At the PBEsol level, Ti<sub>2</sub>P<sub>2</sub>O<sub>9</sub> [P2<sub>1</sub>/c] (+1.6% uniaxial strain along [010]) shows a calculated band gap of 3.07 eV. According to HSE06, Au<sub>7</sub>Al [Fm-3m] has a calculated band gap of 0.00 eV.